We ran PBE0-D3(BJ)/SMD//B3LYP-D4 on the aqueous cleavage of the Ge-O bond of Ge(OH)3-OSiH3 (a cluster model of SiGe's oxide) by NH2OH (by its O) (3 further explicit waters, etchant at 1 mol/L, associative path) (remark: this method missed its lab check) and found that its ΔGRC relative to isolated reactants (T = 25 °C) is 14.8 kJ/mol, its ΔG_TS1 relative to the sum of the isolated reactants (Ge–O bond making, T = 25 °C) is 37.8 kJ/mol, its free energy of the adduct intermediate relative to the isolated reactants at 25 °C is 14.5 kJ/mol, its G_rel of transition state 2 (H transfer and Ge–O bond rupture, 25 °C, zero at the isolated reactants) is 58.5 kJ/mol and its relative free energy of the product complex (PC) at 25 °C, with the sum of the isolated reactants set to zero is 27.2 kJ/mol.
When the Ge(OH)3-OSiH3 + OH⁻ reaction (aqueous, Ge-O cleavage, SiGe oxide cluster model) (3 further explicit waters, etchant at 1 mol/L, associative path) is calculated with ωB97M-V/SMD//B3LYP-D4 (remark: this method missed its lab check), the ΔGRC relative to isolated reactants (T = 25 °C) is -7.3 kJ/mol, the Gibbs free energy of the first transition state (Ge-O bond formation and H transfer) relative to the separated reactants at 25 °C is 20.4 kJ/mol, the free energy of the adduct intermediate relative to the isolated reactants at 25 °C is -27.5 kJ/mol, the Gibbs free energy of TS2 (Ge–O bond cleavage) relative to the separated reactants at 25 °C is 1.9 kJ/mol and the relative free energy of the product complex (PC) at 25 °C, with the sum of the isolated reactants set to zero is -15.2 kJ/mol.
We ran ωB97M-V/SMD//B3LYP-D4 on the aqueous cleavage of the Si-O bond of Si(OSi(OH)3)F2-OSi(OH)3 (a cluster model of SiO2) by water (3 further explicit waters, in pure water, associative path) (remark: this method missed its lab check) and found that its ΔGRC relative to isolated reactants (T = 25 °C) is 0.2 kJ/mol, its ΔG_TS1 relative to the sum of the isolated reactants (Si–O bond making, T = 25 °C) is 19.4 kJ/mol, its free energy of intermediate 1 (adduct) at 25 °C with respect to the separated reactants is 17.9 kJ/mol, its G_rel of intermediate 2 (adduct, 25 °C, reference: reactants at infinite separation) is 30.4 kJ/mol, its ΔG(TS3, Si–O cleavage + H transfer) vs. separated reactants at 25 °C is 38.6 kJ/mol and its relative free energy of the product complex (PC) at 25 °C, with the sum of the isolated reactants set to zero is 11.5 kJ/mol.
When the aqueous-phase H3O⁺-promoted hydrolysis of the Si–O linkage in a Si(NH2)2(OH)-OSiH3 cluster representing silicon oxynitride (3 further explicit waters, etchant at 1 mol/L, associative path) is calculated with ωB97M-V/C-PCM//B3LYP-D4 (remark: this method missed its lab check), the ΔGRC relative to isolated reactants (T = 25 °C) is -19.0 kJ/mol, the ΔG_TS1 relative to the sum of the isolated reactants (Si–O bond making, T = 25 °C) is -0.8 kJ/mol, the free energy of intermediate 1 (adduct) at 25 °C with respect to the separated reactants is -19.9 kJ/mol, the G_rel of intermediate 2 (adduct, 25 °C, reference: reactants at infinite separation) is 3.1 kJ/mol, the G(TS3, 2 H transfers) − ΣG(isolated reactants) at 25 °C is 1.5 kJ/mol and the ΔG(INT3, adduct) vs. separated reactants at 25 °C is -73.0 kJ/mol.
We ran r2SCAN-D4/SMD//B3LYP-D4 on the cleavage of the Si–C bond in Si(OH)3-CH2SiH3 (model cluster for SiC or SiCO) by aqueous F⁻ (4 further explicit waters, etchant at 1 mol/L, associative path) (remark: this method missed its lab check) and found that its ΔGRC relative to isolated reactants (T = 25 °C) is 4.1 kJ/mol, its ΔG_TS1 relative to the sum of the isolated reactants (Si–F bond making, T = 25 °C) is 49.6 kJ/mol, its free energy of the adduct intermediate relative to the isolated reactants at 25 °C is 33.3 kJ/mol, its relative free energy of TS2 at 25 °C (Si-C cleavage and H transfer, separated reactants taken as zero) is 125.5 kJ/mol and its relative free energy of the product complex (PC) at 25 °C, with the sum of the isolated reactants set to zero is -74.0 kJ/mol.
When hydrolytic Si–Si cleavage by solvent water at a SiH2-Si edge position of the H-passivated Si10 cage mimicking Si(100) (3 further explicit waters, in pure water, direct path with no adduct) is calculated with r2SCAN-D4/SMD//B3LYP-D4 (remark: this method missed its lab check), the ΔGRC relative to isolated reactants (T = 25 °C) is 20.8 kJ/mol, the Gibbs free energy change from the separated reactants to the bond-cleaved intermediate bearing a new group on the central atom at 25 °C is 96.5 kJ/mol, the G(TS2, 2 H transfers) − G(separated reactants) at 25 °C is 85.1 kJ/mol and the relative free energy of the product complex (PC) at 25 °C, with the sum of the isolated reactants set to zero is -21.9 kJ/mol.
We ran ωB97M-V/SMD//B3LYP-D4 on the aqueous cleavage of the Si-N bond of Si(CH3)2(NH2)-NHSiH3 (a cluster model of SiCN) by OH⁻ (3 further explicit waters, etchant at 1 mol/L, associative path) (remark: this method missed its lab check) and found that its ΔGRC relative to isolated reactants (T = 25 °C) is 32.7 kJ/mol, its ΔG_TS1 relative to the sum of the isolated reactants (Si–O bond making, T = 25 °C) is 70.9 kJ/mol, its free energy of the adduct intermediate relative to the isolated reactants at 25 °C is 63.7 kJ/mol, its G_rel of transition state 2 (H transfer and Si–N bond rupture, 25 °C, zero at the isolated reactants) is 85.1 kJ/mol and its relative free energy of the product complex (PC) at 25 °C, with the sum of the isolated reactants set to zero is -13.5 kJ/mol.
We ran ωB97M-V/C-PCM//B3LYP-D4 on H2SO4-mediated Si–O bond hydrolysis in Si(OSiH3)(OH)2–OSiH3 (SiO2 cluster model) in water (3 further explicit waters, etchant at 1 mol/L, its parts already together, associative path) (remark: this method missed its lab check) and found that its ΔGRC relative to isolated reactants (T = 25 °C) is 12.8 kJ/mol, its ΔG_TS1 relative to the sum of the isolated reactants (Si–O bond making, T = 25 °C) is 70.3 kJ/mol, its free energy of intermediate 1 (adduct) at 25 °C with respect to the separated reactants is 64.7 kJ/mol, its G(TS2, 2 H transfers) − G(separated reactants) at 25 °C is 72.2 kJ/mol, its G_rel of intermediate 2 (adduct, 25 °C, reference: reactants at infinite separation) is 63.3 kJ/mol and its ΔG(TS3, Si–O cleavage + H transfer) vs. separated reactants at 25 °C is 67.3 kJ/mol.
When the oxidation of the Si-H bond in the SiGe cluster model Si(GeH3)(SiH3)(OH)-H by aqueous peracetic acid (3 further explicit waters, etchant at 1 mol/L, multistep oxidation) is calculated with r2SCAN-D4/SMD//B3LYP-D4 (remark: this method missed its lab check), the ΔGRC relative to isolated reactants (T = 25 °C) is 16.7 kJ/mol, the free energy of intermediate 1 (adduct) at 25 °C with respect to the separated reactants is 61.7 kJ/mol, the G_rel of intermediate 2 (adduct, 25 °C, reference: reactants at infinite separation) is 34.6 kJ/mol, the Gibbs energy of the third transition state relative to the separated reactants (H-O forms, Si-H breaks, O-O breaks and 3 H transfers, 25 °C) is 55.3 kJ/mol and the relative free energy of the product complex (PC) at 25 °C, with the sum of the isolated reactants set to zero is -421.1 kJ/mol.
When the hydrolysis of the Si–F bond in Si(SiH3)3–F (a cluster model of halogen-etched silicon) in aqueous solution (3 further explicit waters, in pure water, associative path) is calculated with ωB97M-V/SMD//B3LYP-D4 (remark: this method missed its lab check), the ΔGRC relative to isolated reactants (T = 25 °C) is 15.3 kJ/mol, the free energy of the adduct intermediate relative to the isolated reactants at 25 °C is 73.1 kJ/mol, the free energy of the second transition state (Si–F bond breaking and 2 hydrogen transfers) with respect to the isolated reactants at 25 °C is 77.9 kJ/mol and the relative free energy of the product complex (PC) at 25 °C, with the sum of the isolated reactants set to zero is 29.2 kJ/mol.
When the aqueous cleavage of the Si-O bond of Si(OSiH3)3-OH (a cluster model of SiO2) by HF with H3O⁺ (3 further explicit waters, etchant at 1 mol/L, its parts already together, associative path) is calculated with DLPNO-CCSD(T)/CBS//B3LYP-D4 plus ωB97M-V/SMD solvation (remark: this method missed its lab check), the ΔGRC relative to isolated reactants (T = 25 °C) is 26.8 kJ/mol, the first transition-state Gibbs energy referenced to infinitely separated reactants (silicon–fluorine bond formation and 2 hydrogen transfers, 25 °C) is 82.5 kJ/mol, the free energy of intermediate 1 (adduct) at 25 °C with respect to the separated reactants is 57.8 kJ/mol, the G_rel of intermediate 2 (adduct, 25 °C, reference: reactants at infinite separation) is 35.5 kJ/mol, the free energy of the third transition state (Si-O bond breaking) with respect to the isolated reactants at 25 °C is 43.5 kJ/mol and the relative free energy of the product complex (PC) at 25 °C, with the sum of the isolated reactants set to zero is 4.7 kJ/mol.
We ran r2SCAN-D4/SMD//B3LYP-D4 on the aqueous cleavage of the W-O bond of WO2(OH)-OWO2OH (a cluster model of WO3) by OH⁻ (6 further explicit waters, etchant at 1 mol/L, hydrolysis) (remark: this method missed its lab check; includes the metal's uptake of water; the metal may hold too few waters; forms with a further bridge, which can be much lower, were left out) and found that its ΔGRC relative to isolated reactants (T = 25 °C) is -110.9 kJ/mol, its transition-state Gibbs energy with respect to the separated reactants (W–O scission, 25 °C) is -95.4 kJ/mol and its relative free energy of the product complex (PC) at 25 °C, with the sum of the isolated reactants set to zero is -107.1 kJ/mol.